Calculated properties

With LDA, we obtain for Ni2Ge in P6_3/mmc (at a pressure of 20 GPa) a density of states within about 0.2 eV of the Fermi energy of 0.566 states/eV per atom. Calculations on ordered ZnSe0.5Te0.5 in P-6m2 with rSCAN yield a density of states within about 0.2 eV of the Fermi energy of 0.189 states/eV per atom and an avg. Fermi velocity v_F of 4.844 10⁵ m/s. With AM05, we obtain for Hf2CN in P4/mmm a density of states within about 0.2 eV of the Fermi energy of 0.214 states/eV per atom and an avg. Fermi velocity v_F of 9.219 10⁵ m/s. Calculations on SnRuBa2O6 in P4/mmm with r²SCAN yield a density of states within about 0.2 eV of the Fermi energy of 0.176 states/eV per atom. With PBEsol, we obtain for PdGd in Cmcm (-0.5% uniaxial strain parallel to [010]) a density of states within about 0.2 eV of the Fermi energy of 0.755 states/eV per atom, an avg. Fermi velocity v_F of 4.314 10⁵ m/s, an electron spin polarization in an energy window around E_F of -12.21 %, a largest single-site spin moment (m_max) of 6.838 μ_B, an E(ε) − E(0) of 0.145 meV atom⁻¹ and a σ (uniaxial, tension positive) of -0.341 GPa. With TPSS, we obtain for CoRuMoW in Pmmm a density of states within about 0.2 eV of the Fermi energy of 0.800 states/eV per atom and an avg. Fermi velocity v_F of 5.341 10⁵ m/s. With LDA, we obtain for Ga2TeS in R-3m a density of states within about 0.2 eV of the Fermi energy of 0.414 states/eV per atom and an avg. Fermi velocity v_F of 8.778 10⁵ m/s. Calculations on Ce2RuAlO6 in I4/m with PBE (remark: doubtful) yield a density of states within about 0.2 eV of the Fermi energy of 0.879 states/eV per atom and an electron spin polarization in an energy window around E_F of 99.41 %. Calculations on FeLaO2S in P4/mmm with PBEsol yield a density of states within about 0.2 eV of the Fermi energy of 0.572 states/eV per atom, an electron spin polarization in an energy window around E_F of -58.33 % and a largest single-site spin moment (m_max) of 2.820 μ_B. Calculations on Mo3TiN4 in P2/m (biaxial ε_∥ = -2.4%, (100) plane) with PBEsol yield a density of states within about 0.2 eV of the Fermi energy of 0.413 states/eV per atom, an E(ε) − E(0) of 27.80 meV atom⁻¹ and a direction-averaged in-plane stress σ_ip (positive for tension) of -19.29 GPa. With PW91, we obtain for AlCaLiAs2 in Pmmm a density of states within about 0.2 eV of the Fermi energy of 0.458 states/eV per atom. With r2SCAN+rVV10, we obtain for ReSSe in P-6m2 a density of states within about 0.2 eV of the Fermi energy of 0.824 states/eV per atom. With PBEsol, we obtain for AgNi2Co2 in R-3m a density of states within about 0.2 eV of the Fermi energy of 1.218 states/eV per atom, an electron spin polarization in an energy window around E_F of -73.93 % and a largest single-site spin moment (m_max) of 1.728 μ_B. With r²SCAN, we obtain for CrTi4N5 in R-3m a density of states within about 0.2 eV of the Fermi energy of 0.395 states/eV per atom, an electron spin polarization in an energy window around E_F of -9.23 % and a largest single-site spin moment (m_max) of 2.572 μ_B. With PBE+D3(BJ)-ATM+SOC, we obtain for TaTi in P-3m1 a density of states within about 0.2 eV of the Fermi energy of 1.427 states/eV per atom and an avg. Fermi velocity v_F of 2.834 10⁵ m/s. Calculations on Pd4Ge2Si3 in Amm2 with r²SCAN yield a density of states within about 0.2 eV of the Fermi energy of 0.331 states/eV per atom. Calculations on FeHfGe in P-62m with RPBE yield a density of states within about 0.2 eV of the Fermi energy of 0.565 states/eV per atom. With PBE, we obtain for TiLaO2S in P4/mmm a density of states within about 0.2 eV of the Fermi energy of 0.398 states/eV per atom. Calculations on TiTaO4 in Cmmm with PBE yield a density of states within about 0.2 eV of the Fermi energy of 0.519 states/eV per atom, an electron spin polarization in an energy window around E_F of 59.08 % and a largest single-site spin moment (m_max) of 0.401 μ_B. Calculations on HfMoC2 in R-3m with r2SCAN+rVV10 yield a density of states within about 0.2 eV of the Fermi energy of 0.291 states/eV per atom and an avg. Fermi velocity v_F of 5.478 10⁵ m/s. With LDA, we obtain for WVSe2Te2 in P-6m2 (same cell size and shape as TaWSe2Te2) a density of states within about 0.2 eV of the Fermi energy of 0.508 states/eV per atom, an electron spin polarization in an energy window around E_F of -37.01 % and a largest single-site spin moment (m_max) of 0.670 μ_B. With revPBE, we obtain for Mo3C2P in R32 (biaxial ε_∥ = -1%, (0001) plane) a density of states within about 0.2 eV of the Fermi energy of 0.295 states/eV per atom. Calculations on SiPb in I-4m2 (on the lattice of SiSn) with PBE yield a density of states within about 0.2 eV of the Fermi energy of 0.422 states/eV per atom and an avg. Fermi velocity v_F of 12.57 10⁵ m/s. Calculations on VHfN2 in P-6m2 with PBE yield a density of states within about 0.2 eV of the Fermi energy of 0.461 states/eV per atom and an avg. Fermi velocity v_F of 3.171 10⁵ m/s.